First-principles data

PBEsol gives hexagonal Ag<sub>3</sub>Ca<sub>3</sub>SbP<sub>2</sub> (#174) a wavenumber of the lowest-lying optical phonon at the Brillouin zone centre (negative if imaginary) of 66.24 cm⁻¹.
PBEsol predicts that δ-TiH<sub>2</sub> (-1% axial strain in the [110] direction) has a wavenumber of the lowest-lying optical phonon at the Brillouin zone centre (negative if imaginary) of 1136 cm⁻¹.
MACE-MPA-0 (machine-learned potential) predicts that tetragonal PbGeTe<sub>6</sub> (#123) has a wavenumber of the lowest-lying optical phonon at the Brillouin zone centre (negative if imaginary) of -90.35 cm⁻¹.
PET-OMat-S (machine-learned potential) gives cubic SnMg<sub>2</sub> a wavenumber of the lowest-lying optical phonon at the Brillouin zone centre (negative if imaginary) of 174.5 cm⁻¹.
MACE-MPA-0 (machine-learned potential) gives tetragonal Ni<sub>4</sub>MnPtFe<sub>2</sub> (#123) a wavenumber of the lowest-lying optical phonon at the Brillouin zone centre (negative if imaginary) of 119.0 cm⁻¹.
MACE-MPA-0 (machine-learned potential) gives tetragonal NiFeZr<sub>6</sub> (#139) a wavenumber of the lowest-lying optical phonon at the Brillouin zone centre (negative if imaginary) of 66.38 cm⁻¹.
optPBE-vdW predicts that rhombohedral Ti<sub>3</sub>Te<sub>2</sub>Se (#155) has a wavenumber of the lowest-lying optical phonon at the Brillouin zone centre (negative if imaginary) of 119.1 cm⁻¹.
PBEsol predicts that orthorhombic SnCoCuAg (#47) (under +1.5% shear between [010] and [100]) has a wavenumber of the lowest-lying optical phonon at the Brillouin zone centre (negative if imaginary) of 77.86 cm⁻¹.
SevenNet-0 (machine-learned potential) gives rhombohedral Rh<sub>6</sub>Nb<sub>7</sub> (#166) a wavenumber of the lowest-lying optical phonon at the Brillouin zone centre (negative if imaginary) of 52.63 cm⁻¹.
PBEsol predicts that tetragonal Mn<sub>2</sub>HfSb<sub>2</sub> (#139) has a wavenumber of the lowest-lying optical phonon at the Brillouin zone centre (negative if imaginary) of 68.34 cm⁻¹.
PET-MAD-S 1.6 (machine-learned potential) gives orthorhombic Ga<sub>4</sub>Zn<sub>2</sub>YCa (#38) a wavenumber of the lowest-lying optical phonon at the Brillouin zone centre (negative if imaginary) of 83.85 cm⁻¹.
PBEsol predicts that orthorhombic Cu<sub>3</sub>Rh<sub>5</sub> (#65) has a wavenumber of the lowest-lying optical phonon at the Brillouin zone centre (negative if imaginary) of 92.10 cm⁻¹.